Relaxed structures from a DFT study of a Ga vacancy near the interface of Al2SiO5 on GaN(0001)

They can include metastable forms and reference structures, such as a clean host or a free molecule. Learned potentials proposed many of the starting structures, and made any amorphous part.

A periodic cell (Al30Ga74H4N75O76Si15, charge -1, net moment 2 μB), relaxed in r2SCAN:
274
Lattice="11.4785 0 0 -0.4415 11.47 0 0.5053 -0.5656 23.5528" pbc="T T T"
N 3.586 0.923 0.035
N 7.229 8.599 0.037
N 0.996 10.126 0.042
N 0.465 1.656 0.063
N 2.679 3.96 0.061
N 8.067 5.542 0.064
N 10.275 7.836 0.065
N 9.379 10.86 0.082
Ga 8.456 0.714 0.509
Ga 5.382 1.502 0.511
Ga 3.636 7.521 0.512
Ga 7.56 3.728 0.557
Ga 4.5 4.508 0.623
Ga 1.414 5.285 0.63
Ga 9.863 5.993 0.619
Ga 6.668 6.807 0.612
Ga 5.844 9.825 0.567
Ga 2.821 10.552 0.601
Ga 2.246 2.201 0.702
Ga 10.686 2.995 0.66
Ga 0.584 8.318 0.661
Ga 8.926 9.068 0.73
Ga -0.33 11.372 0.725
N 3.445 7.718 2.436
N 8.477 0.676 2.487
N 5.413 1.423 2.482
N 7.603 3.723 2.518
N 4.482 4.372 2.49
N 6.936 6.864 2.515
N 5.853 9.876 2.532
N 2.275 2.179 2.62
N 10.688 2.967 2.602
N 1.421 5.282 2.578
N 9.83 6.022 2.576
N 0.55 8.323 2.594
N 8.949 9.099 2.646
N 2.761 10.62 2.56
N -0.344 11.366 2.64
Ga 6.718 0.186 3.178
Ga 3.651 0.94 3.192
Ga 8.908 2.457 3.181
Ga 5.81 3.261 3.16
Ga 2.794 4.013 3.189
Ga 11.151 4.752 3.223
Ga 8.05 5.481 3.213
Ga 10.265 7.804 3.239
Ga 7.151 8.615 3.243
Ga 4.102 9.352 3.205
Ga 1.01 10.104 3.239
Ga 9.357 10.892 3.234
Ga 0.532 1.691 3.257
Ga 1.871 7.027 3.255
N 6.726 0.179 5.142
N 8.929 2.46 5.14
N 5.842 3.227 5.126
N 3.636 0.933 5.157
N 0.542 1.692 5.205
N 2.747 3.989 5.155
N 11.151 4.757 5.169
N 8.06 5.519 5.157
N 4.964 6.315 5.237
N 1.871 7.061 5.188
N 10.272 7.827 5.187
N 7.168 8.603 5.177
N 4.077 9.361 5.153
N 0.993 10.119 5.19
N 9.373 10.889 5.18
Ga 4.53 4.559 5.718
Ga 11.582 -0.091 5.835
Ga 8.487 0.688 5.798
Ga 5.396 1.464 5.774
Ga 2.322 2.22 5.806
Ga 10.692 2.975 5.791
Ga 7.593 3.735 5.771
Ga 1.448 5.267 5.798
Ga 9.823 6.033 5.784
Ga 6.685 6.794 5.756
Ga 3.676 7.548 5.778
Ga 0.565 8.338 5.831
Ga 8.932 9.098 5.806
Ga 5.833 9.865 5.803
Ga 2.762 10.622 5.82
N 5.387 1.46 7.73
N 10.701 2.977 7.746
N 7.607 3.733 7.73
N 4.505 4.503 7.724
N 9.841 6.039 7.731
N 6.731 6.807 7.741
N 11.572 -0.095 7.804
N 8.503 0.687 7.752
N 2.308 2.204 7.785
N 1.441 5.277 7.751
N 3.636 7.58 7.758
N 0.57 8.36 7.789
N 8.939 9.098 7.762
N 5.831 9.871 7.758
N 2.75 10.62 7.791
Ga 6.719 0.198 8.346
Ga 8.057 5.538 8.311
Ga 3.645 0.926 8.407
Ga 0.53 1.698 8.394
Ga 8.939 2.476 8.375
Ga 5.819 3.254 8.353
Ga 2.766 4.008 8.384
Ga 11.161 4.76 8.36
Ga 4.95 6.284 8.36
Ga 1.898 7.062 8.393
Ga 10.279 7.825 8.369
Ga 7.162 8.58 8.37
Ga 4.071 9.328 8.431
Ga 9.354 10.869 8.431
Ga 0.996 10.138 8.474
N 8.081 5.548 10.244
N 6.715 0.23 10.274
N 8.952 2.491 10.341
N 5.818 3.266 10.31
N 11.172 4.756 10.317
N 4.941 6.262 10.349
N 1.898 7.056 10.334
N 10.311 7.815 10.312
N 7.15 8.575 10.317
N 3.641 0.916 10.385
N 0.506 1.693 10.366
N 2.743 4.006 10.364
N 4.075 9.304 10.39
N 9.313 10.859 10.416
N 0.983 10.171 10.499
Ga 7.6 3.796 10.848
Ga 5.406 1.471 10.934
Ga 2.291 2.208 10.884
Ga 9.835 6.041 10.855
Ga 6.716 6.778 10.88
Ga 5.848 9.887 10.901
Ga 8.442 0.716 10.966
Ga 10.702 3.007 10.977
Ga 4.505 4.513 11.031
Ga 1.439 5.301 10.959
Ga 0.587 8.322 10.951
Ga 8.914 9.019 11.017
Ga 11.49 -0.063 11.053
Ga 3.649 7.522 11.108
Ga 2.821 10.594 11.119
H 9.036 8.66 12.498
O 6.007 10.36 12.613
O 7.572 3.838 12.701
O 9.795 5.683 12.708
O 6.839 6.416 12.675
O 8.348 1.094 12.839
O 5.453 1.821 12.799
O 2.234 2.096 12.751
O 0.965 8.183 12.769
O 11.086 0.378 12.913
O 11.101 3.163 12.892
O 4.162 4.17 12.913
O 1.191 5.46 12.867
O 3.575 7.088 12.896
O 3.305 10.446 12.891
Al 7.108 2.27 13.406
Al 0.617 1.784 13.515
Al 11.145 4.84 13.486
Al 8.188 5.437 13.499
Al 3.867 2.251 13.601
Al 2.152 6.674 13.787
Al 9.504 0.196 13.893
O 8.137 10.106 14.015
Si 6.449 10.091 14.099
Si 0.553 8.832 14.194
Al 6.35 7.054 14.276
Si 4.275 4.777 14.443
O 1.33 10.222 14.445
Si 2.872 10.808 14.383
O 10.495 8.898 14.487
O 8.126 7.048 14.617
O 5.941 8.661 14.629
O 3.461 0.907 14.652
O 5.558 5.611 14.847
Al 8.833 8.645 14.849
O 8.737 4.491 14.883
O 7.098 2.413 15.077
O 4.084 3.264 15.134
O 2.948 5.526 15.099
O 1.157 7.553 15.094
O 6.472 -0.27 15.164
O 0.786 1.727 15.19
O 11.189 5.254 15.264
O 9.723 0.763 15.477
O 3.549 10.285 15.846
Si 9.757 4.763 16.026
Al 0.094 6.76 16.439
O 8.626 9.25 16.42
Al 1.052 0.821 16.572
Si 6.66 2.445 16.572
Al 5.61 -0.361 16.654
Al 3.612 2.41 16.742
O 5.29 1.53 16.833
O 10.106 3.369 16.838
O 0.754 10.576 16.877
Al 9.482 1.39 17.021
O 1.774 3.52 16.953
Al 2.782 5.057 16.962
O 9.694 6.118 16.958
O 6.6 3.899 17.215
O 2.678 0.983 17.302
O 1.46 6.187 17.42
O 11.153 8.152 17.413
Al 2.652 10.645 17.396
O 7.753 1.598 17.513
Al 0.237 3.246 17.688
O 4.002 3.892 17.747
O 3.886 6.618 17.685
O 6.71 6.789 17.725
Si 8.142 9.711 17.834
O 6.528 10.138 17.758
O 11.31 1.396 17.879
Si 0.385 9.428 17.98
O 9.358 -0.27 18.24
Al 8.429 6.736 18.232
O 2.021 9.063 18.198
O 4.207 10.818 18.217
Si 5.319 6.904 18.514
Al 2.409 7.331 18.452
Al 5.557 4.08 18.595
O 8.44 8.449 18.82
O 11.312 4.11 19.138
Al 5.44 10.071 19.218
O 11.234 10.205 19.212
Al 10.741 0.163 19.257
O 8.821 5.302 19.266
O 4.96 8.312 19.26
Al 7.541 1.727 19.382
O 9.171 2.534 19.379
O 5.377 5.589 19.538
O 6.197 2.811 19.625
Si 9.756 4.074 19.642
O 7.086 0.08 19.966
O 2.05 6.96 20.05
O 10.674 0.899 20.91
O 5.346 10.021 21.076
O 1.731 -0.383 21.301
O 7.683 1.987 21.317
O 1.407 2.557 21.295
O 10.116 3.787 21.269
O 2.318 4.718 21.284
O 9.381 7.302 21.293
O 6.349 7.493 21.33
O 2.924 9.044 21.349
O 8.036 9.85 21.334
O 4.607 2.612 21.394
Si 6.239 2.932 21.52
O 6.696 4.477 21.479
Al 5.665 5.87 21.5
O 0.254 6.005 21.458
Si 2.416 6.343 21.488
O 4.047 6.678 21.484
Al 4.602 8.437 21.527
O 0.23 8.633 21.454
Si 6.752 10.798 21.481
Al 9.439 2.128 21.57
Al 0.453 4.221 21.574
Al 7.923 8.134 21.696
Al 0.828 0.984 21.766
Al 3.045 3.199 21.782
Si 1.516 9.582 21.821
Si 10.864 7.303 21.861
H 4.043 0.362 22.568
H 8.537 4.982 22.597
H 9.89 10.217 22.616
N 7.177 -0.344 23.251
N 2.303 6.513 23.348
N 9.464 1.923 23.447
N 6.316 2.687 23.392
N 11.681 4.16 23.511
N 5.465 5.707 23.507
N 4.629 8.738 23.479

A periodic cell (Al30Ga74H4N75O76Si15, charge +2, net moment 1 μB), relaxed in r2SCAN:
274
Lattice="11.4785 0 0 -0.4415 11.47 0 0.5053 -0.5656 23.5528" pbc="T T T"
N 3.589 0.921 0.033
N 0.993 10.128 0.041
N 0.469 1.656 0.065
N 2.686 3.96 0.067
N 8.068 5.543 0.076
N 10.271 7.838 0.064
N 7.232 8.6 0.056
N 9.38 10.86 0.089
Ga 8.461 0.713 0.509
Ga 5.387 1.488 0.493
Ga 4.503 4.509 0.539
Ga 3.623 7.531 0.505
Ga 7.569 3.727 0.551
Ga 1.411 5.289 0.621
Ga 9.869 5.997 0.612
Ga 6.68 6.813 0.619
Ga 5.845 9.827 0.569
Ga 2.815 10.552 0.593
Ga 2.245 2.191 0.686
Ga 10.69 2.998 0.653
Ga 0.576 8.323 0.656
Ga 8.933 9.071 0.737
Ga -0.331 11.371 0.723
N 3.438 7.723 2.445
N 8.478 0.679 2.497
N 5.406 1.431 2.481
N 7.61 3.728 2.523
N 4.455 4.248 2.464
N 6.941 6.867 2.534
N 5.852 9.88 2.54
N 2.289 2.183 2.615
N 10.696 2.972 2.602
N 1.423 5.287 2.58
N 9.835 6.03 2.579
N 0.547 8.327 2.597
N 2.759 10.621 2.561
N -0.342 11.37 2.646
N 8.952 9.103 2.659
Ga 6.723 0.184 3.178
Ga 3.648 0.929 3.197
Ga 8.923 2.456 3.178
Ga 5.876 3.202 3.193
Ga 2.714 3.993 3.221
Ga 11.145 4.756 3.221
Ga 8.069 5.484 3.216
Ga 10.266 7.808 3.245
Ga 7.156 8.626 3.248
Ga 4.1 9.362 3.203
Ga 1.009 10.105 3.236
Ga 9.36 10.896 3.239
Ga 0.531 1.692 3.252
Ga 1.854 7.036 3.259
N 6.723 0.179 5.146
N 8.932 2.461 5.142
N 5.846 3.221 5.136
N 3.637 0.929 5.161
N 0.547 1.694 5.203
N 2.744 3.985 5.163
N 11.151 4.756 5.172
N 8.064 5.514 5.162
N 4.957 6.289 5.177
N 1.868 7.058 5.194
N 10.272 7.827 5.207
N 7.168 8.6 5.197
N 4.077 9.353 5.154
N 0.995 10.114 5.193
N 9.372 10.886 5.201
Ga 4.527 4.543 5.729
Ga 6.68 6.778 5.727
Ga 11.592 -0.088 5.82
Ga 8.482 0.694 5.788
Ga 5.393 1.454 5.783
Ga 2.323 2.209 5.811
Ga 10.696 2.974 5.787
Ga 7.602 3.732 5.776
Ga 1.441 5.267 5.803
Ga 9.825 6.028 5.784
Ga 3.677 7.538 5.758
Ga 0.569 8.339 5.831
Ga 8.934 9.095 5.81
Ga 5.827 9.867 5.795
Ga 2.762 10.617 5.816
N 5.386 1.456 7.739
N 10.703 2.976 7.747
N 7.605 3.733 7.735
N 4.507 4.499 7.721
N 9.841 6.032 7.745
N 6.717 6.787 7.724
N 3.647 7.565 7.741
N 11.588 -0.089 7.8
N 8.491 0.699 7.754
N 2.315 2.201 7.788
N 1.441 5.27 7.753
N 0.577 8.356 7.807
N 8.941 9.096 7.825
N 5.821 9.871 7.764
N 2.749 10.615 7.79
Ga 6.713 0.198 8.35
Ga 8.052 5.531 8.309
Ga 10.308 7.795 8.344
Ga 7.119 8.558 8.309
Ga 3.643 0.919 8.41
Ga 0.539 1.708 8.39
Ga 8.942 2.487 8.372
Ga 5.819 3.249 8.355
Ga 2.768 4.003 8.384
Ga 11.167 4.751 8.364
Ga 4.945 6.27 8.37
Ga 1.912 7.046 8.385
Ga 4.054 9.317 8.418
Ga 9.371 10.921 8.363
Ga 1.004 10.14 8.475
N 8.079 5.545 10.247
N 6.71 0.217 10.293
N 8.957 2.495 10.344
N 5.817 3.261 10.313
N 11.172 4.761 10.322
N 1.904 7.045 10.323
N 7.136 8.557 10.321
N 3.639 0.905 10.391
N 0.51 1.699 10.362
N 2.748 4.005 10.361
N 4.947 6.252 10.355
N 10.306 7.817 10.388
N 4.061 9.289 10.385
N 9.328 10.896 10.421
Ga 8.92 9.063 10.541
N 0.989 10.173 10.508
Ga 7.594 3.789 10.846
Ga 5.394 1.476 10.933
Ga 2.299 2.211 10.879
Ga 9.825 6.008 10.88
Ga 6.711 6.744 10.901
Ga 5.81 9.885 10.86
Ga 8.429 0.745 10.953
Ga 10.711 3.01 10.984
Ga 4.5 4.503 11.046
Ga 1.444 5.293 10.966
Ga 0.629 8.325 10.955
Ga 11.527 -0.045 11.057
Ga 3.65 7.504 11.117
Ga 2.829 10.591 11.141
O 6.136 10.152 12.605
O 2.244 2.106 12.742
O 7.569 3.823 12.7
O 9.797 5.685 12.73
O 6.891 6.449 12.702
O 1.057 8.16 12.742
O 8.333 1.056 12.842
O 5.457 1.778 12.804
O 11.103 0.403 12.91
O 11.1 3.162 12.893
O 4.179 4.14 12.921
O 1.205 5.445 12.869
O 3.619 7.051 12.898
H 8.065 9.812 12.922
O 3.374 10.415 12.909
Al 7.095 2.26 13.414
Al 0.651 1.811 13.522
Al 11.158 4.836 13.501
Al 8.194 5.393 13.514
Al 3.869 2.232 13.608
Al 2.19 6.642 13.789
Al 9.567 0.312 13.895
O 8.196 9.998 13.869
Si 0.579 8.79 14.15
Si 6.301 10.001 14.155
Al 6.353 7.003 14.324
O 10.481 8.826 14.277
O 1.326 10.19 14.413
Si 2.864 10.788 14.386
Si 4.288 4.739 14.457
O 3.421 0.887 14.631
O 8.13 7.032 14.666
O 5.881 8.59 14.729
O 5.598 5.54 14.845
O 8.757 4.464 14.892
Al 8.935 8.538 14.948
O 7.104 2.39 15.079
O 4.086 3.232 15.144
O 2.976 5.514 15.108
O 1.157 7.522 15.064
O 6.494 -0.297 15.163
O 0.751 1.732 15.197
O 11.202 5.237 15.274
O 9.673 0.754 15.502
O 3.561 10.288 15.843
Si 9.771 4.744 16.042
O 8.576 9.462 16.298
Al 0.121 6.735 16.43
Al 1.08 0.86 16.592
Si 6.676 2.449 16.579
Al 5.616 -0.346 16.685
O 5.307 1.525 16.832
Al 3.632 2.422 16.778
O 10.121 3.361 16.865
O 0.774 10.608 16.85
O 1.783 3.522 16.98
Al 2.795 5.063 16.988
O 9.698 6.111 16.954
Al 9.498 1.408 17.057
O 6.614 3.905 17.212
O 11.122 8.207 17.245
O 2.704 0.995 17.311
O 1.467 6.197 17.433
Al 2.653 10.648 17.398
O 7.759 1.601 17.521
Al 0.253 3.252 17.735
O 3.894 6.616 17.686
O 6.713 6.787 17.714
O 4.023 3.903 17.758
Si 8.146 9.764 17.79
O 6.524 10.16 17.75
O 11.33 1.4 17.898
Si 0.374 9.432 17.914
O 9.364 -0.244 18.242
Al 8.428 6.717 18.229
O 2 9.05 18.159
O 4.203 10.815 18.225
Si 5.326 6.91 18.512
Al 2.427 7.341 18.46
Al 5.581 4.094 18.599
O 8.493 8.46 18.684
O 11.316 4.121 19.177
Al 5.439 10.076 19.229
O 11.218 10.167 19.167
Al 10.758 0.144 19.267
O 8.812 5.296 19.267
O 4.969 8.316 19.256
Al 7.549 1.722 19.388
O 9.178 2.531 19.384
O 5.393 5.601 19.544
O 6.21 2.819 19.632
Si 9.75 4.074 19.66
O 7.088 0.075 19.967
O 2.062 6.966 20.053
O 10.675 0.889 20.915
O 5.344 10.022 21.085
O 1.724 -0.386 21.286
O 7.683 1.983 21.325
O 1.407 2.557 21.297
O 10.102 3.789 21.286
O 2.32 4.718 21.291
O 9.377 7.3 21.284
O 6.35 7.496 21.344
O 8.035 9.836 21.325
O 4.611 2.611 21.403
O 2.923 9.043 21.356
Si 6.243 2.929 21.504
O 6.686 4.478 21.503
Al 5.665 5.876 21.481
O 0.266 6.014 21.464
Si 2.41 6.344 21.492
O 4.047 6.675 21.506
Al 4.6 8.44 21.537
O 0.223 8.639 21.453
Si 6.756 10.79 21.48
Al 9.442 2.121 21.572
Al 0.451 4.223 21.557
Al 7.925 8.128 21.719
Al 0.831 0.982 21.764
Al 3.043 3.195 21.772
Si 1.511 9.583 21.814
Si 10.861 7.307 21.855
H 4.046 0.355 22.565
H 8.538 4.985 22.608
H 9.892 10.214 22.623
N 7.184 -0.351 23.255
N 6.32 2.68 23.403
N 2.301 6.514 23.359
N 9.466 1.921 23.454
N 11.684 4.161 23.51
N 5.466 5.714 23.542
N 4.63 8.74 23.49

A periodic cell (Al30Ga74H4N75O76Si15, charge +1, net moment 4 μB), relaxed in r2SCAN:
274
Lattice="11.4785 0 0 -0.4415 11.47 0 0.5053 -0.5656 23.5528" pbc="T T T"
N 8.091 5.537 0.033
N 1.039 10.134 0.037
N 3.612 0.928 0.052
N 0.494 1.666 0.059
N 2.713 3.965 0.087
N 10.318 7.838 0.052
N 9.418 10.867 0.067
N 4.968 6.288 0.436
Ga 8.501 0.727 0.489
Ga 5.415 1.476 0.506
Ga 7.585 3.721 0.535
Ga 1.449 5.3 0.647
Ga 9.893 5.998 0.614
Ga 6.78 6.841 0.637
Ga 3.601 7.597 0.576
Ga 5.913 9.839 0.564
Ga 2.843 10.58 0.627
Ga 2.263 2.194 0.707
Ga 10.712 3.002 0.652
Ga 4.498 4.454 0.663
Ga 0.61 8.334 0.672
Ga 8.961 9.078 0.703
Ga -0.298 11.379 0.715
N 8.501 0.685 2.473
N 5.43 1.428 2.489
N 7.629 3.727 2.51
N 6.978 6.871 2.537
N 3.458 7.738 2.491
N 5.881 9.883 2.526
N 2.3 2.188 2.63
N 10.713 2.975 2.595
N 4.47 4.264 2.562
N 1.438 5.292 2.594
N 9.849 6.028 2.567
N 0.563 8.333 2.599
N 8.969 9.107 2.622
N 2.78 10.634 2.575
N -0.319 11.372 2.631
Ga 6.752 0.184 3.181
Ga 3.668 0.94 3.215
Ga 8.94 2.456 3.179
Ga 5.9 3.201 3.206
Ga 11.157 4.757 3.227
Ga 8.08 5.48 3.215
Ga 10.275 7.813 3.236
Ga 7.178 8.626 3.239
Ga 4.127 9.37 3.213
Ga 1.026 10.111 3.249
Ga 9.379 10.897 3.224
Ga 0.541 1.689 3.261
Ga 2.721 3.995 3.252
Ga 1.875 7.043 3.271
N 6.741 0.173 5.139
N 8.94 2.457 5.134
N 5.863 3.212 5.147
N 3.647 0.934 5.169
N 0.548 1.688 5.203
N 2.74 3.981 5.187
N 11.158 4.755 5.169
N 8.073 5.509 5.156
N 1.869 7.059 5.199
N 10.275 7.825 5.18
N 7.177 8.602 5.173
N 4.092 9.363 5.16
N 1.004 10.118 5.193
N 9.382 10.887 5.17
N 4.963 6.286 5.333
Ga 11.586 -0.095 5.841
Ga 8.5 0.684 5.804
Ga 5.411 1.439 5.797
Ga 2.316 2.197 5.832
Ga 10.7 2.972 5.799
Ga 7.62 3.727 5.792
Ga 4.519 4.473 5.767
Ga 1.438 5.271 5.825
Ga 9.838 6.034 5.793
Ga 6.755 6.804 5.763
Ga 3.634 7.59 5.799
Ga 0.558 8.344 5.841
Ga 8.944 9.102 5.812
Ga 5.847 9.866 5.817
Ga 2.766 10.623 5.836
N 5.391 1.452 7.739
N 10.702 2.973 7.746
N 7.61 3.728 7.736
N 4.507 4.5 7.729
N 9.838 6.037 7.731
N 6.718 6.799 7.724
N 11.572 -0.101 7.803
N 8.503 0.683 7.751
N 2.308 2.197 7.792
N 1.438 5.276 7.762
N 3.643 7.571 7.752
N 0.568 8.358 7.79
N 8.937 9.091 7.76
N 5.834 9.866 7.763
N 2.752 10.613 7.797
Ga 8.058 5.53 8.319
Ga 6.726 0.192 8.366
Ga 3.646 0.92 8.421
Ga 0.526 1.691 8.405
Ga 8.943 2.467 8.387
Ga 5.829 3.24 8.368
Ga 2.754 4 8.397
Ga 11.153 4.755 8.37
Ga 4.948 6.28 8.39
Ga 1.889 7.062 8.404
Ga 10.278 7.822 8.381
Ga 7.163 8.58 8.381
Ga 4.075 9.33 8.445
Ga 9.354 10.865 8.436
Ga 0.993 10.134 8.486
N 8.068 5.545 10.243
N 6.713 0.221 10.288
N 8.945 2.485 10.344
N 5.811 3.26 10.31
N 11.161 4.75 10.315
N 1.89 7.059 10.335
N 10.304 7.81 10.317
N 7.145 8.569 10.322
N 3.637 0.916 10.386
N 0.499 1.685 10.367
N 2.735 4.002 10.36
N 4.932 6.262 10.351
N 4.069 9.303 10.397
N 9.306 10.854 10.408
N 0.976 10.165 10.501
Ga 5.402 1.463 10.944
Ga 2.283 2.203 10.887
Ga 7.593 3.789 10.854
Ga 9.825 6.035 10.86
Ga 6.709 6.776 10.891
Ga 5.844 9.883 10.925
Ga 8.443 0.71 10.976
Ga 10.695 3.001 10.979
Ga 4.498 4.508 11.027
Ga 1.429 5.299 10.954
Ga 0.576 8.321 10.967
Ga 8.912 9.019 11.023
Ga 11.479 -0.072 11.057
Ga 3.638 7.523 11.116
Ga 2.81 10.598 11.12
H 9.051 8.7 12.509
O 5.974 10.342 12.642
O 7.554 3.823 12.701
O 9.773 5.665 12.703
O 6.809 6.399 12.678
O 8.341 1.072 12.845
O 5.447 1.811 12.806
O 2.225 2.075 12.751
O 1.16 5.47 12.844
O 0.926 8.188 12.794
O 11.063 0.357 12.906
O 11.092 3.15 12.884
O 4.15 4.165 12.883
O 3.542 7.093 12.895
O 3.277 10.508 12.895
Al 7.107 2.255 13.412
Al 0.597 1.762 13.503
Al 11.131 4.827 13.472
Al 8.167 5.432 13.495
Al 3.858 2.249 13.588
Al 2.103 6.694 13.771
Al 9.487 0.163 13.905
O 8.102 10.082 14.049
Si 6.417 10.066 14.13
Si 0.514 8.845 14.222
Al 6.331 7.043 14.284
Si 4.238 4.784 14.407
O 1.297 10.24 14.445
Si 2.833 10.836 14.388
O 10.461 8.924 14.544
O 8.111 7.041 14.604
O 3.448 0.936 14.695
O 5.901 8.638 14.655
O 5.508 5.618 14.846
O 8.677 4.48 14.881
Al 8.799 8.634 14.89
O 2.882 5.5 15.036
O 7.124 2.332 15.091
O 4.071 3.272 15.106
O 1.114 7.557 15.113
O 6.449 -0.306 15.212
O 0.74 1.665 15.173
O 11.159 5.225 15.247
O 9.7 0.698 15.504
O 3.502 10.284 15.84
Si 9.725 4.73 15.999
Al 11.53 6.737 16.449
O 8.527 9.168 16.482
Al 0.963 0.752 16.556
Al 3.515 2.353 16.649
Si 6.637 2.41 16.567
Al 5.527 -0.337 16.657
O 5.249 1.518 16.837
O 10.056 3.331 16.802
O 1.714 3.474 16.836
Al 2.703 5.005 16.864
O 9.679 6.089 16.933
O 0.676 10.511 16.881
Al 9.436 1.353 17.03
O 6.528 3.883 17.162
O 2.6 0.935 17.278
O 1.432 6.151 17.408
Al 2.57 10.609 17.375
O 3.857 6.575 17.46
O 6.74 6.814 17.53
O 11.093 8.094 17.48
O 7.73 1.643 17.583
Al 11.677 3.216 17.617
O 3.891 3.835 17.704
O 11.267 1.377 17.875
Si 8.109 9.699 17.897
O 6.509 10.188 17.885
Si 0.335 9.381 18.015
O 9.355 -0.301 18.238
Al 8.433 6.753 18.163
Si 5.3 6.885 18.204
O 1.982 9.019 18.188
O 4.129 10.78 18.205
Al 2.436 7.293 18.381
Al 5.443 4.008 18.489
O 8.38 8.419 18.883
O 11.321 4.18 19.019
O 4.878 8.188 19.073
Al 5.288 9.884 19.13
O 11.216 10.189 19.246
Al 10.721 0.153 19.269
O 8.794 5.338 19.268
O 5.364 5.604 19.292
Al 7.561 1.924 19.45
O 9.224 2.6 19.408
Si 9.81 4.15 19.609
O 6.139 2.932 19.672
O 2.233 6.93 20.012
O 7.398 0.357 20.231
O 10.692 0.94 20.906
O 5.475 10.005 20.93
Al 5.604 6.016 20.991
O 10.227 3.878 21.234
O 6.394 7.53 21.241
O 1.757 -0.362 21.3
O 1.438 2.577 21.313
O 2.428 4.707 21.308
O 9.476 7.246 21.277
O 3.001 9.112 21.335
O 8.133 9.818 21.345
O 7.729 2.485 21.362
O 0.318 8.629 21.435
Al 9.472 2.227 21.526
O 4.596 2.403 21.451
O 0.444 6.05 21.472
Si 2.436 6.337 21.492
Si 6.869 10.793 21.458
Si 6.146 2.995 21.583
Al 0.536 4.23 21.6
O 4.108 6.711 21.587
Al 8.006 8.105 21.621
Al 4.641 8.503 21.627
O 6.164 4.61 21.714
Al 0.839 0.999 21.754
Al 3.093 3.16 21.798
Si 1.573 9.612 21.814
Si 10.953 7.309 21.855
H 4.072 0.39 22.584
H 8.601 4.996 22.566
H 9.919 10.23 22.6
N 7.22 -0.355 23.236
N 9.493 1.94 23.418
N 2.343 6.528 23.373
N 6.309 2.686 23.453
N 11.723 4.175 23.52
N 7.774 8.027 23.535
N 4.678 8.776 23.508
